Calculated properties

Q: What does DFT-PBEsol give for monoclinic RuFe5Ti3SiGe2 (space group Cm, #8)?
A: The cell volume per atom is 12 Å³ per atom.

Task: estimate the DFT-r2SCAN result for monoclinic beryllium mercury magnesium telluride Be3HgMg2Te6 (space group Cm, #8).
Answer: cell volume per atom 28 Å³ per atom